ZrCr4P2 (P42/mnm), double counting: fixed, kelvin: 600 by PBEsol+DMFT at 600 K with a fixed double counting => magnetic ions' share of the states at the poorer edge of the gap by DMFT, taken as 0 if there is no gap or a wide band sets it 0.0 %
BaCaAuBi (P4/nmm, no. 129) by r2SCAN meta-GGA => Bader charge of Au -1.15 e
BaEr3O4N (Cmc2_1, no. 36) by DFT (PBE) => density 8.58 g/cm³, energy above competing phases 37 meV/atom
CsCoI3 (P6_3/mmc, no. 194) by DFT (PBE) => net magnetic moment 0.00 μB per atom
Cr7Mo2N10 (P2/m) by r2SCAN meta-GGA => largest atomic moment 2.37 μB, magnetisation 0.00 T, size of the spin polarisation at Fermi level 0.0 %, lead of parallel spins over the best other order -222 meV per magnetic atom
UCI (C2/m, no. 12) by HSE06 hybrid DFT => calculated least direct gap 0.39 eV
cubic BaF2 (Fm-3m) by PBE0 => net magnetic moment 0.00 μB per atom
Na5BrCl4 (I4/m, no. 87) by DFT (PBE) => density 2.33 g/cm³, energy above competing phases 5 meV/atom, cohesive energy 3.04 eV/atom
TiTcS2Br2 (Imm2, no. 44) by an optimally tuned hybrid (PBE-based) => tuned share of exact exchange at short range 6.0 %, spread of the Wannier function that it's tuned on 2.34 Å²
K2MgF4 (I4/mmm, no. 139) by r2SCAN+rVV10 => shear modulus 29 GPa, Young's modulus 74 GPa
CeIn6Ga (Fm-3m, no. 225) by r2SCAN meta-GGA => largest atomic moment 0.97 μB, magnetisation 0.07 T, size of the spin polarisation at Fermi level 26 %, lead of parallel spins over the best other order 9 meV per magnetic atom
perovskite CdVO3 by r2SCAN meta-GGA => density 6.65 g/cm³, cohesive energy 4.94 eV/atom, states at Fermi level 0.257 per eV per atom
GdOI (Pmmn, no. 59) by DFT (PBE) => volume 31.0 Å³ per atom
Na2Mn2Cl3F3 (R32, no. 155) by r2SCAN meta-GGA => formation energy -2.35 eV per atom
Ba2IrNbO6 (Fm-3m, no. 225) by r2SCAN meta-GGA => net magnetic moment 0.00 μB per atom
RbOH·4H2O (Amm2, no. 38) by r2SCAN+rVV10 => net magnetic moment 0.00 μB per atom
LiLuMo2O8 (I-4) by r2SCAN meta-GGA => calculated band gap 3.37 eV [lab value: LiLuMo2O8 (scheelite-type, I41/a): band gap 3.58 eV]
Na3NbSe4 (P-43m) by HSE06 hybrid DFT => net magnetic moment 0.00 μB per atom
SnBr2F2 (I4/mmm, no. 139) by r2SCAN+rVV10 => density 4.09 g/cm³, energy above competing phases -12 meV/atom, cohesive energy 3.36 eV/atom
ZrTaNb2Co2 (Fmm2, no. 42) by r2SCAN meta-GGA => density 9.99 g/cm³, energy above competing phases 81 meV/atom, cohesive energy 6.09 eV/atom, states at Fermi level 0.94 per eV per atom
Bi2S11 (Pmn21) by DD-r2SCANH with spin-orbit coupling => calculated band gap 2.25 eV
VMn (Pm-3m), no spin by r2SCAN meta-GGA => bulk modulus 261 GPa
BaCuBS3 (C2/m, no. 12) by r2SCAN meta-GGA => formation energy -1.12 eV per atom
La3Cu2Br2 (P-3m1, no. 164) by r2SCAN meta-GGA => bulk modulus 44 GPa